Within PBEsol, In2AlPdRhPtZr3 in Pm (remark: doubtful: the cell and its end members may not have kept one structure) is found to have a Zr3Rh2PdAlIn2–Zr3Pt2PdAlIn2 mixing energy (Amm2 endmembers as reference) of -7.772 meV atom⁻¹.